First-principles data

Task: estimate the LDA result for LiMg3Sc4Pt4 (P-1) (remark: doubtful: it includes the strain energy of another functional's geometry).
Answer: ΔH_mix relative to MgScPt (Cmcm) and LiScPt (Cmcm) 2.462 meV atom⁻¹